When NiFe (R-3m) is calculated with DFT-LDA, the heat of formation is 0.01 eV per atom. When TaSiCSn (P3m1) is calculated with WC (remark: doubtful: it includes the strain energy of another functional's geometry), the heat of formation is 0.61 eV per atom. We ran GGA-PBE on LuNiFeO4 (R3m) and found that its heat of formation is -1.89 eV per atom. When TiWO5 (I4mm) is calculated with GGA-PBE, the heat of formation is -2.40 eV per atom. When Pt3Co2Al5 (C2/m) is calculated with rSCAN (remark: doubtful: it includes the strain energy of another functional's geometry), the heat of formation is -0.81 eV per atom. When AuBiTe4 (P2/m) is calculated with GGA-PBE (remark: doubtful: it includes the strain energy of another functional's geometry), the heat of formation is -0.08 eV per atom. We ran r²SCAN on LaLuGa2O6 (I-42m) and found that its heat of formation is -2.88 eV per atom. When Zn3InGaO6 (R3m) is calculated with r²SCAN, the heat of formation is -1.79 eV per atom. When Sc3YAl2N6 (Cm) is calculated with GGA-PBE (remark: doubtful: it includes the strain energy of another functional's geometry), the heat of formation is -1.51 eV per atom. We ran PET-OMat-S (machine-learned potential) on Ti2Pb3C3Sn2 (P3m1) and found that its heat of formation is 1.01 eV per atom. When H2CdGeO4 (Pm) is calculated with GGA-PBE (remark: doubtful: it includes the strain energy of another functional's geometry), the heat of formation is -1.17 eV per atom. When FeTaSe2Te2 (P-6m2) is calculated with rVV10, the heat of formation is -0.36 eV per atom.